compound  space group  system  theory  remark  result
beta-Si3N4  P63/m  Zn on Si's site, charge 0, spin 1, about Cs symmetry, nucleus: N with 2 Si at 1.74 to 1.75 Å and 1 Zn at 1.95 Å, with the most spin  HSE06  -  atomic p spin population ρp (PAW sphere) 0.492 electrons
amorphous InGaZnO4 of low density (4.75 g/cm³)  -  Ga atom (neighbours O at 1.79, 1.83 and 1.85 Å; nearest metal Ga at 2.90 Å; 1.86 Å from the defect) at an O vacancy (charge +1; the missing O was bonded to 2 Ga and 1 Zn; nearest metals Ga at 1.7 Å, Ga at 1.9 Å, Zn at 2.3 Å, Ga at 3.6 Å and In at 3.8 Å)  HSE06 on r2SCAN geometries  a learned potential made the glass; this form is never the stable one in HSE06  atomic s spin population ρs in the PAW sphere 0.035 electrons; p-electron spin moment of the atom within its PAW sphere 0.058 electrons; l = 2 spin population in the atom's PAW augmentation sphere 0.015 electrons